DFT results

ZrGe₂/SiGe (110) Schottky contact by r2SCAN => specific interface energy γ_i 1.17 J m-2